DFT results

ordered Rb0.8K0.2H (R-3m, #166), neutral K_i, 40-atom host supercell | r²SCAN | maximum host-atom displacement Δr_max: 0.822 angstrom
BiSn4Au3Ba2 (P-4m2, #115), neutral V_Ba, 30-atom host supercell | r²SCAN (remark: doubtful: a reported test of magnetic order or of stability may not show what is said of it) | maximum host-atom displacement Δr_max: 2.823 angstrom
LaBaTe2 (R3m, #160), neutral Ba_i, 28-atom host supercell | r²SCAN | maximum host-atom displacement Δr_max: 0.394 angstrom
NbPt3Ni8 (P3m1), neutral B interstitial, 36-atom cell | r²SCAN | maximum host-atom displacement Δr_max: 0.650 angstrom
NaBiTi2O6 (P4mm), neutral O interstitial, 30-atom cell | PBEsol | maximum host-atom displacement Δr_max: 0.552 angstrom
Bi2Rh3S2 (I213, #199), neutral S_Rh, 28-atom host supercell | r²SCAN | maximum host-atom displacement Δr_max: 0.475 angstrom
CdPb2SeTe2 (C2/m, #12), neutral V_Pb (next to 1 Se and 5 Te), 36-atom host supercell | r²SCAN (remark: doubtful: the cells may differ in a second way, such as a distortion that only some of them made, so their differences needn't come from the stated change) | maximum host-atom displacement Δr_max: 0.467 angstrom
UNa4O5 (I4/m, #87), neutral Na_i, 40-atom host supercell | PBEsol | maximum host-atom displacement Δr_max: 0.499 angstrom
Zn5CdS6 (R3, #146), neutral S_i, 24-atom host supercell | r²SCAN | maximum host-atom displacement Δr_max: 1.004 angstrom
GaAlBP3 (P3m1), neutral P vacancy (site 1 of 6), 48-atom cell | r²SCAN | maximum host-atom displacement Δr_max: 0.223 angstrom
Mg8LaZn4 (I4/mmm), neutral H interstitial, 52-atom cell | r²SCAN | maximum host-atom displacement Δr_max: 0.070 angstrom
RuBa2N2 (I4/mmm, #139), neutral H_i, 25-atom host supercell | r²SCAN | maximum host-atom displacement Δr_max: 0.172 angstrom
gold (R-3m, #166), neutral O_i, 27-atom host supercell | r²SCAN+D3(BJ) | maximum host-atom displacement Δr_max: 0.441 angstrom
PbLa2Cl2 (P-3m1, #164), neutral Cl_i, 30-atom host supercell | r²SCAN+D3(BJ) (remark: doubtful: the result may have an error that comes from the set-up or the analysis) | maximum host-atom displacement Δr_max: 2.639 angstrom
Ag2Au9Mn (P4/mmm, #123), neutral O_i, 24-atom host supercell | r²SCAN (remark: not the ground state) | maximum host-atom displacement Δr_max: 0.377 angstrom
Ba2ScBiO6 (Fm-3m), neutral O interstitial, 30-atom cell | HSE06 | maximum host-atom displacement Δr_max: 0.888 angstrom
Pb6S2Se3Te (P-3m1, #164), neutral S_i, 36-atom host supercell | HSE06 | maximum host-atom displacement Δr_max: 0.938 angstrom
Hf6PtAl2 (P-62m), neutral H interstitial, 27-atom cell | r²SCAN | maximum host-atom displacement Δr_max: 0.143 angstrom
InZnCsCl6 (P312, #149), neutral F_i, 27-atom host supercell | PBEsol | maximum host-atom displacement Δr_max: 4.067 angstrom
SnGe6 (R-3m), neutral H interstitial, 42-atom cell | r²SCAN | maximum host-atom displacement Δr_max: 0.448 angstrom
ordered PbS0.75Se0.25 (Cmmm, #65), neutral O_i, 32-atom host supercell | r²SCAN | maximum host-atom displacement Δr_max: 0.534 angstrom
Nb5BaO8 (P4/m, #83), neutral Ar_i, 28-atom host supercell | r²SCAN | maximum host-atom displacement Δr_max: 0.849 angstrom
ScSeS (C2/m), neutral H interstitial, 36-atom cell | r²SCAN | maximum host-atom displacement Δr_max: 0.231 angstrom
Cd2SSe (I41/amd), neutral Cd interstitial, 32-atom cell | r²SCAN | maximum host-atom displacement Δr_max: 0.584 angstrom
SnTiBa2O6 (Fm-3m, #225), neutral H_i, 40-atom host supercell | r²SCAN | maximum host-atom displacement Δr_max: 0.186 angstrom
CuYSe2 (P21/c, #14), neutral Li_i, 32-atom host supercell | r²SCAN | maximum host-atom displacement Δr_max: 1.484 angstrom
ZnCrSF5 (P1, #1), neutral O_i, 32-atom host supercell | HSE06 | maximum host-atom displacement Δr_max: 0.495 angstrom
ordered ZnS0.4Se0.2Te0.4 (I-4m2, #119), neutral Se_i, 30-atom host supercell | HSE06 | maximum host-atom displacement Δr_max: 1.096 angstrom
Sn2Si6C5Ge3 (Pm, #6), neutral V_Si (site 6 of 6), 32-atom host supercell | r²SCAN | maximum host-atom displacement Δr_max: 2.152 angstrom
In3Ru2Sc3 (P31m, #157), neutral In_i, 24-atom host supercell | r²SCAN | maximum host-atom displacement Δr_max: 0.357 angstrom
ordered Ga0.625Al0.375As (P1, #1), neutral Li_i, 32-atom host supercell | r²SCAN | maximum host-atom displacement Δr_max: 0.092 angstrom
Ru5Rh (R32), neutral C interstitial, 24-atom cell | r²SCAN | maximum host-atom displacement Δr_max: 0.120 angstrom